DFT results

formula; system; functional; remark; result
(-111) face of bare monoclinic ZrO2; ordered monolayer of the carboxylic acid C12H25NO2 (R-COOH → RCOO* + H*, R = 11-aminoundecyl, H* on a surface anion); rev-vdW-DF2; "not checked against measurements; a small difference, which magnifies errors"; differential reaction energy per molecule from 2.25 to 4.51 molecules/nm² (negative = favorable) -2.5 eV
bare ZnO(10-10) in the wurtzite structure; ordered monolayer of the sulfonic acid C4H10O3S (R-SO3H → RSO3* + H*, R = butyl, H* on a surface anion); r2SCAN+rVV10 on rev-vdW-DF2 geometries; "not checked against measurements; a small difference, which magnifies errors"; "differential reaction energy per molecule from 2.39 to 2.98 molecules/nm² (negative = favorable) -3.6 eV; differential reaction energy per molecule from 2.98 to 3.98 molecules/nm² (negative = favorable) -2.2 eV"
bare AlN(10-10); ordered monolayer of the phosphonic acid C6H7O3P (R-PO(OH)2 → RPO3H* + H*, R = phenyl, H* on a surface anion); BEEF-vdW on rev-vdW-DF2 geometries; "not checked against measurements; a small difference, which magnifies errors; at one density or more, protons moved, so the layer isn't quite the equation's product"; differential reaction energy per molecule from 2.59 to 3.24 molecules/nm² (negative = favorable) -7.1 eV
clean rutile TiO2 (110) surface; ordered monolayer of the carboxylic acid C12H24O2 (R-COOH → RCOO* + H*, R = undecyl, H* on a surface anion); rev-vdW-DF2; "not checked against measurements; sensitive to the slab's thickness; a small difference, which magnifies errors; at one density or more, not every molecule is bonded to the surface; at one density or more, protons moved, so the layer isn't quite the equation's product"; differential reaction energy per molecule from 3.49 to 5.23 molecules/nm² (negative = favorable) -1.7 eV